r2SCAN predicts that Fe migration by the vacancy mechanism in CuAl2 (space group I4/mcm) (on Al's site, paired with a vacancy of Al) has a transition-state iron magnetic moment of 2.71 Bohr magnetons, a relaxation volume at the saddle point of -1.7 Å^3, a minimum Fe-Cu distance at the transition state of 2.53 Å and a minimum Fe-Al distance at the transition state of 2.54 Å. optB86b-vdW on r2SCAN geometries gives Fe on Ti's site in TiSi2 (space group Fddd) a magnetic moment on the Fe atom of 0.0 Bohr magnetons. r2SCAN predicts that substitutional Fe on the Al sublattice at an anti-phase boundary on (110) in RhAl (rhodium aluminide) (space group Pm-3m) (displacement vector 1/2[1-11], after lateral displacement from the ideal structure) has a local magnetic moment on Fe in the site adjacent to the fault plane of 3.34 Bohr magnetons and a μ(Fe) far from the fault of 3.29 Bohr magnetons. r2SCAN gives iron on a gallium site at an I1-type (0001) stacking fault in GaN (gallium mononitride) (space group P6_3mc) (q = 0) a local magnetic moment on Fe in the site adjacent to the fault plane of 3.91 Bohr magnetons and a μ(Fe) far from the fault of 3.91 Bohr magnetons. r2SCAN gives Fe on Mo's site at the coherent twin boundary on (112) in Mo (space group Im-3m) a local magnetic moment on Fe in the site adjacent to the fault plane of 2.88 Bohr magnetons and a μ(Fe) far from the fault of 2.89 Bohr magnetons.